DFT-r2SCAN predicts that an O atom (bonded to 1 Ga and 2 Zn; 3.26 Å from the defect) at an O vacancy (charge +2; the missing O was bonded to 2 In, 1 Ga and 1 Zn; nearest metals In at 2.4 Å, In at 2.5 Å, Zn at 2.5 Å, Ga at 2.9 Å and Ga at 3.4 Å) in amorphous InGaZnO4 (cooled at 3 K/ps) (remark: not checked against measurements; a learned potential made the glass; without the cell's charged background, about 0.2 eV higher per unit of positive charge; with the core hole its sign may differ) has an initial-state O 1s binding-energy shift (relative to its element's mean in the defect-free film) of -0.50 eV and an initial-state O 1s binding-energy shift (relative to the same atom without the defect) of -0.34 eV.